Simulation summary

orthorhombic As4BeGe2Hg [Aem2] | r2SCAN meta-GGA | ρ_calc 6.025 g/cm³ | average nearest-neighbor distance 2.389 Å | a-axis lattice constant 8.038 Å | b-axis lattice constant 8.043 Å | lattice parameter c 11.16 Å